First-principles data

* low-temperature lawsonite CaAl₂Si₂O₇(OH)₂·H₂O (Pna2₁, orthorhombic): HSE06 calculated band gap 7.13 eV
* CeN₄Zr₂ (C2/m, monoclinic): r2SCAN volume 13.2 Å³ per atom